First-principles data

Crystal; Space group; Case; Theory; Remark; Result
GaSeS; No. 1; -; r2SCAN meta-GGA; -; "refractive indices for light polarised (at θ = 46° from z and φ = 40° from x) 2.373; refractive indices for light polarised (at θ = 83° from z and φ = 137° from x) 2.489; refractive indices for light polarised (at θ = 45° from z and φ = −127° from x) 2.993"
AgSbTe2; No. 166; Sb 3d core-level photoemission, reference: antimony, in space group 166; r2SCAN meta-GGA; -; "binding energy from the Fermi level 528.41 eV; binding energy shift 0.21 eV; initial state part of the shift 0.27 eV; screening part of the shift -0.06 eV"
BaAu2SiS4; No. 23; at a temperature of 300 K; r²SCAN+rVV10; -; "frequency below which heat is carried (50%) 31 cm-1; frequency below which heat is carried (90%) 73 cm-1"
KMgP; No. 129; -; r2SCAN meta-GGA; -; "vibrational free energy (50 K) 36 meV/atom; vibrational free energy (100 K) 33 meV/atom; vibrational free energy (200 K) 16 meV/atom; vibrational free energy (298 K) -10 meV/atom; vibrational free energy (600 K) -134 meV/atom; vibrational free energy (1000 K) -357 meV/atom"
Zr2Pd2AlBi; No. 122; electron carriers; HSE06 + SOC; -; "Seebeck coefficient at 300 K (doping 1e+18 per cm³) -472 μV/K; Seebeck coefficient at 300 K (doping 1e+19 per cm³) -283 μV/K; Seebeck coefficient at 300 K (doping 1e+20 per cm³) -146 μV/K; Seebeck coefficient at 300 K (doping 1e+21 per cm³) -39 μV/K"
Sr2Al2GeO7; P21; -; r2SCAN meta-GGA; -; "elastic constant (C44) 67.3 GPa; elastic constant (C55) 43.5 GPa; elastic constant (C66) 41.1 GPa; elastic constant (C15) 0.6 GPa; elastic constant (C25) -0.6 GPa; elastic constant (C35) -0.8 GPa"
ZnGaAlF6; No. 149; -; r2SCAN meta-GGA; -; isochoric specific heat at 298 K 0.676 J/(g K)
Zr3O3N2; No. 63; at a temperature of 300 K; r2SCAN meta-GGA; -; "cubic forces at classical thermal displacements percent of harmonic 12; four phonon percent of heat carrying phonons scattering 5; tunnelling percent of conductivity 3"
Y4N2Te2S; C2/m; electrons; r²SCAN + SOC; The undoped crystal's own electrons and holes change the coefficient by 10 μV/K or more up to 10¹⁸ per cm³ at 900 K, and the second set's often at heavier doping and lower temperature too. Those values hang on the gap, and on giving electrons and holes the same relaxation time. r2SCAN usually makes a gap too narrow. HSE06 gives these bands a gap of 1.51 eV; "highest power factor over relaxation time (300 K) 10 ×10¹⁰ W/(m K² s); highest power factor over relaxation time (600 K) 21 ×10¹⁰ W/(m K² s); highest power factor over relaxation time (900 K) 28 ×10¹⁰ W/(m K² s)"
PtAlTaO6; No. 102; -; r2SCAN meta-GGA; -; "largest shear thickness coupling k2 0.8 %; largest clamped film e31f 0.50 C/m²; largest harvesting figure 1.8 GPa"
BiAuSeS; No. 160; -; r²SCAN and r²SCAN+rVV10; -; "electronic permittivity 9.52; ionic permittivity 20.2; refractive index 3.09; birefringence 0.097; reflectance below the gap 0.261; electronic polarisability 21.0 Å³ per formula unit"
Pu(SO4)(TeO3); P21/c; -; r²SCAN+rVV10 and HSE06; -; static permittivity 12.4